Computed values

According to optB88-vdW//rev-vdW-DF2, the decomposition of surface-bound H2 to 2 surface-bound hydrogen atoms on the Mo(111) facet (remark: the same calculation in rev-vdW-DF2 missed its lab check) has an activation barrier from the adsorbed reactant of 0.12 eV and an energy of the transition state relative to the gas-phase reactant of -0.07 eV.